Computed values

Formula & Symmetry & Case & Method & Result \\
\hline
Hg1 S1 Te1 Zn1 & P3m1 & - & PET-OMAD-S+D3(BJ) (machine-learned potential) & lowest ω$_{opt}$(Γ) (< 0 if imaginary) 14.69 1/cm \\
ordered MoSe$_{0.5}$Te$_{1.5}$ & P3m1 & +1.2% equibiaxial strain in (0001) & DFT (LDA) & calculated bandgap 0.44 eV \\
Cl2 Ge1 La2 & R-3m & - & rev-vdW-DF2 & average electron effective mass 0.35 m_0 \\
Ba3SiSe & P3m1 & - & HSEsol & calculated smallest valence-to-conduction band gap at the same k-point 0.808 eV \\